TaO(NH2)3⁺ → NH2⁺ + TaO(NH2)2 (gas phase); ωB97M-V//ωB97X-D3(BJ) (remark: not checked against measurements); ΔE_diss(0 K): 6.55 eV
gas-phase dissociation Zr(OEt)⁻ → Zr⁻ + OEt; ωB97M-V//ωB97X-D3(BJ) (remark: not checked against measurements; an atom's spin-orbit lowering may be too small; a structure keeps a stray imaginary mode); ΔE_diss(0 K): 4.76 eV
gas-phase fragmentation [FeH2]⁺ (rearranged structure) → H⁺ + FeH; ωB97M-V//ωB97X-D3(BJ) (remark: not checked against measurements; unsure, as CCSD(T) disagrees); ΔE_diss(0 K): 8.56 eV
the gas-phase dissociation SiMe3(iPr)⁺ → SiMe3⁺ + iPr; ωB97M-V//ωB97X-D3(BJ) (remark: not checked against measurements); ΔE_diss(0 K): 1.28 eV
gas-phase dissociation Co(allyl)⁻ → Co + allyl⁻; ωB97M-V//ωB97X-D3(BJ) (remark: not checked against measurements; a ground state's spin is unsure); ΔE_diss(0 K): 2.12 eV
the gas-phase dissociation Zr(NHMe)4⁺ → Zr(NHMe)3⁺ + NHMe; ωB97M-V//ωB97X-D3(BJ) (remark: not checked against measurements); ΔE_diss(0 K): 2.05 eV
the gas-phase dissociation ZrCl3(acac)⁺ → ZrCl3⁺ + acac, acac: acetylacetonato; ωB97M-V//ωB97X-D3(BJ) (remark: not checked against measurements); ΔE_diss(0 K): 3.93 eV
gas-phase dissociation MoMeCl⁺ → MoMe⁺ + Cl; ωB97M-V//ωB97X-D3(BJ) (remark: not checked against measurements); ΔE_diss(0 K): 3.28 eV
gas-phase elimination of atomic chlorine from MnO2Cl⁺ yielding MnO2⁺; ωB97M-V//ωB97X-D3(BJ) (remark: not checked against measurements; the double hybrid and the other functionals disagree; spin-contaminated; a ground state's spin is unsure); ΔE_diss(0 K): 2.22 eV
gas-phase dissociation n-C4H10⁺ → CH3CHCH2CH3⁺ + H, parent molecule: butane; ωB97M-V//ωB97X-D3(BJ) (remark: not checked against measurements); ΔE_diss(0 K): 1.10 eV
the gas-phase dissociation GaMe2(NC4H8)⁺ → GaMe2⁺ + NC4H8, ligand: pyrrolidino; ωB97M-V//ωB97X-D3(BJ) (remark: not checked against measurements); ΔE_diss(0 K): 2.09 eV
the gas-phase dissociation Mg(OH)(OtBu)⁺ → Mg(OH) + OtBu⁺ (rearranged); ωB97M-V//ωB97X-D3(BJ) (remark: not checked against measurements); ΔE_diss(0 K): 1.21 eV
gas-phase dissociation MnMe2⁻ → MnMe⁻ + CH3; ωB97M-V//ωB97X-D3(BJ) (remark: not checked against measurements); ΔE_diss(0 K): 2.46 eV
the gas-phase dissociation AlMe2(CH2tBu)⁻ → AlMe(CH2tBu)⁻ + CH3; ωB97M-V//ωB97X-D3(BJ) (remark: not checked against measurements; the ion is at best metastable); ΔE_diss(0 K): 2.47 eV
gas-phase elimination of atomic fluorine from CH3CF3⁺ yielding CH3CF2⁺, parent molecule: 1,1,1-trifluoroethane; ωB97M-V//ωB97X-D3(BJ) (remark: not checked against measurements); ΔE_diss(0 K): 0.84 eV
the gas-phase dissociation Si(nPr)⁺ → Si + nPr⁺ (rearranged); ωB97M-V//ωB97X-D3(BJ) (remark: not checked against measurements); ΔE_diss(0 K): 3.51 eV